First-principles data

Task: estimate the DFT-PBEsol result for the (11-20) rhombohedral Hf2InC surface (No. 160) (8.2 Å film).
Answer: specific surface energy 2.38 J/m^2

Q: What does BEEF-vdW give for a neutral N-on-C antisite (site 1 of 2) in Ti2CN (P-1) (24-atom cell)?
A: The density of states within about 0.4 eV of the Fermi energy is 0.351 states/eV per atom.

Task: estimate the SevenNet-0 (machine-learned potential) result for monoclinic Ba5SrSO5 (No. 8).
Answer: formation energy from the elements -2.45 eV atom⁻¹

Task: estimate the DFT-HSE06 result for trigonal Ca3YAl8 (No. 156).
Answer: density of states within about 0.4 eV of the Fermi energy 0.436 states/eV per atom

Q: What does HSE12s+SOC give for an atomically thin sheet of trigonal FeC6Sn2N6 (No. 147) (2 layers)?
A: The calculated minimum direct band gap is 5.067 eV.

Task: estimate the DFT (LDA) result for monoclinic Sr2SiGeF2 (No. 8) (remark: doubtful: it includes the strain energy of another functional's geometry).
Answer: ΔE_mix vs. R-3m SrGeF and R-3m SrSiF 4.163 meV per atom

Q: What does DFT-PBEsol give for the (100) surface of Ni8Sb (I4/mmm) (11.3 Å film)?
A: The work function φ is 4.66 eV.

Task: estimate the DFT-r2SCAN result for the (100) tetragonal La3Si2C2 surface (No. 139) (3.8 Å film).
Answer: calculated band gap 0.00 eV

Q: What does DFT-PBEsol give for tetragonal Ni5CuAl4 (No. 123)?
A: The bulk modulus B is 178 GPa.

Task: estimate the PET-OMat-S (machine-learned potential) result for orthorhombic ordered CdS0.6Te0.4 (No. 44).
Answer: bulk modulus B 44 GPa

Q: What does DFT-PBEsol give for Hg on the Cd site (HgCd) (site 2 of 3) in monoclinic Cd3Zn2S3Te2 (No. 8) (1 in 9)?
A: The energy of substitution is 0.78 eV.

Q: What does MACE-MPA-0 (machine-learned potential) give for Si5Ge2CSn2 (Cm)?
A: The V/N is 21.2 Å³ per atom.